Simulation summary

[r2SCAN] melt-quenched amorphous InGaZnO4 (quench rate 270 K/ps), Ga atom (bonded to 4 O; 3.51 Å from the defect) at interstitial H (charge -1; as a hydroxyl; nearest metals Ga at 2.5 Å, Ga at 2.6 Å, Zn at 2.6 Å, In at 2.7 Å and Ga at 2.8 Å) (remark: such values missed their lab check; a learned potential made the glass; it may ionize in a larger cell; metals trap two of the electrons, and in HSE06 such forms are almost never as stable as charge +1; includes a lasting rearrangement of the glass; the sign means little, as η is near 1): quadrupole coupling C_Q of ⁷¹Ga = 18.3 MHz, field-gradient asymmetry η = 0.99
[r2SCAN+rVV10] otherwise H-covered Si(001)-2×1, with one C atom in the nearest like top site that isn't bonded to the site, reaction Ge2H6(g) → GeH3* + GeH3* (dissociative adsorption) at the two atoms of one dimer (bare Si and bare Si), 2.36 nm² cell (remark: this method missed its lab check on barriers; a lower path may exist): activation barrier (from the adsorbed state) = 0.50 eV, transition-state energy (relative to the separated reactants) = 0.04 eV, overall barrier (largest rise from any state to a later one) = 0.50 eV